## OH adsorbed on hydroxylated wurtzite ZnO(10-10), with 3.0 terminal OH, 3.0 bridging OH and 3.0 H2O per nm², coverage 0.75 per nm², intact
r2SCAN+rVV10 results
remark: the gap nearly closes, so it's sensitive to the cell and method; at best metastable, as a reacted form is lower in r2SCAN+rVV10
minimum O-Zn distance between adsorbate O and surface Zn: 2.02 angstrom
largest change in O-H bond length on adsorption: -0.009 angstrom

## hexafluoroacetylacetone (enol) adsorbed on bare amorphous InGaZnO4, coverage 0.86 per nm², intact
r2SCAN+rVV10 results
remark: one small patch, and a learned potential made the glass; at best metastable, as a reacted form is lower in r2SCAN+rVV10; a bond of the surface opens
minimum O-Zn distance between adsorbate O and surface Zn: 1.99 angstrom
minimum O-Ga distance between adsorbate O and surface Ga: 1.91 angstrom
minimum C-O distance between adsorbate C and surface O: 1.35 angstrom
largest change in C-O bond length on adsorption: 0.188 angstrom
largest Δr(C–C) upon adsorption: 0.139 angstrom
largest change in C-F bond length on adsorption: 0.067 angstrom